r2SCAN+rVV10 predicts that Au(111) on ZnTiO3(10−14) (ilmenite structure) (remark: this method failed a lab check: a work of adhesion's change between two substrates) has a work of separation of 0.72 J/m², a work of adhesion (at most twice the metal's surface energy) of 0.72 J/m² and a contact angle of 115 degrees.
r²SCAN gives N in place of Si at the interface of Ti5Si3(10-11) on Si(001) (1.69×10¹⁴ per cm²) (remark: another sort of site lies lower; an idealized interface; this method failed its lab check) an electron barrier of 0.10 eV and a hole barrier of 0.68 eV.
r2SCAN+rVV10 gives Pt(001) on top of Ti-ended Ti2AlN(0001) a spacing of 2.00 Å.
r2SCAN+rVV10 predicts that Hf(0001) on top of LaOCl(001) (remark: this method failed a lab check: a work of adhesion's change between two substrates) has a work of separation of 0.90 J/m², a work of adhesion (at most twice the metal's surface energy) of 0.90 J/m² and a contact angle of 126 degrees.
r2SCAN+rVV10 predicts that cubic GaSb(100) deposited on tetragonal CdZnTe2(001) [zincblende (100)], lattice match 4 (remark: not checked against measurements) has a valence offset (film less substrate) of 0.43 eV and a conduction offset (film less substrate) of -0.39 eV.
HSE06 + SOC predicts that the interface of SiGe (Ge content 12.5%) with SiGe (Ge content 34.375%) (substrate: Si(001)) has an electron barrier from the first layer into the second of 0.080 eV, a hole barrier from the first layer into the second of -0.227 eV, a computed first layer's gap of 1.022 eV and a computed second layer's gap of 0.875 eV.
r2SCAN+rVV10 with HSE06 band edges predicts that a hexagonal NiSb(10-10)/tetragonal NiF2(110) Schottky contact (remark: this method failed a lab check: a barrier's change between two metals on one substrate) has an electron barrier of 2.55 eV and a hole barrier of 3.43 eV.
r²SCAN predicts that the Cu2As/6H-SiC(0001) metal-semiconductor junction has an interface energy of 1.54 J/m².
r2SCAN with HSE06 band edges predicts that the TiB2/Cd2SeTe(001) metal-semiconductor junction (remark: this method failed a lab check: a barrier's change between two contacts on one III–V crystal; this method failed a lab check: a barrier's change between two nitrides or other such compounds on Si or Ge) has an electron barrier of -0.44 eV and a hole barrier of 1.54 eV.
r²SCAN predicts that In in place of Ge or Si at the interface of NiSi0.5Ge0.5(10-1) on Si0.5Ge0.5(111) (1.88×10¹⁴ per cm²) (remark: an idealized interface; this method failed its lab check) has a segregation energy (from the interior of Si0.5Ge0.5) of -1.30 eV, a segregation energy (from the interior of NiSi0.5Ge0.5) of -0.65 eV, a partition energy (inside NiSi0.5Ge0.5 less inside Si0.5Ge0.5) of -0.65 eV and a shift of the electron barrier (doped less clean) of 0.10 eV.
r²SCAN predicts that Ir3Hf on an a-HfO2 substrate (remark: a learned potential made the glass) has a work function of the parted electrode of 4.110 eV and a unrelaxed work of separation of 2.870 J/m².
r²SCAN predicts that largely disordered LaW on amorphous HfSiO4 with 4.5 O/nm² between them (remark: a learned potential made the glass) has a work function of the parted electrode of 2.614 eV.